DFT results

Task: estimate the PBEsol on HSE06 geometries result for Au on Si's site next to interstitial Mn in diamond cubic Si (Fd-3m) (charge 0, spin 2, about Cs symmetry) (remark: sensitive to the k-mesh).
Answer: total spin-up minus spin-down population of the Au atoms -0.02 electrons, total spin-up minus spin-down population of the Mn atoms 3.09 electrons and total spin-up minus spin-down population of the Si atoms 0.92 electrons

Q: What does DD-PBE0 on HSE06 geometries give for substitutional Au on the Zr site in monoclinic ZrO2 (spin-1/2 center with charge -2 and roughly C1 symmetry)?
A: The total spin-up minus spin-down population of the Au atoms is 0.54 electrons, the total spin-up minus spin-down population of the O atoms is 0.43 electrons and the total spin-up minus spin-down population of the Zr atoms is 0.03 electrons.